With r2SCAN+rVV10, we obtain for substitutional phosphorus at the Hf site in the 180° polarization domain wall lying on (010) in Pca2_1 Hf0.5Zr0.5O2 (with tetragonal displacements inverted across the wall and no slip of the polar layers, giving local Pbca order, alternating cation planes normal to c, charge state +1, defect occupying (0, 0, 0) in reduced coordinates of the nonpolar parent, 53 Å² of wall per defect, wall motion taking oxygen across the cation plane) (remark: not checked against measurements) a ΔE‡ for motion of the undefected domain wall, same area of wall of 0.743 eV.